First-principles data

N<sub>2</sub>SrZr [R-3m, rhombohedral] by DFT (PBEsol) => bulk modulus B<sub>0</sub> 163 GPa
InGaPSb [Pmm2] by PET-OMAD-S (machine-learned potential) => bulk modulus B<sub>0</sub> 56 GPa
Cu<sub>2</sub>InO<sub>4</sub>Sc [P2/m, monoclinic] by MACE-MPA-0 (machine-learned potential) => bulk modulus B<sub>0</sub> 120 GPa
magnesium metasilicate (MgSiO<sub>3</sub>) [R3c, rhombohedral] by DFT (PBE) => bulk modulus B<sub>0</sub> 214 GPa; vs expt.: MgSiO3 (perovskite, Pnma): bulk modulus 260 GPa (isothermal, pressure derivative assumed 4.0, static compression)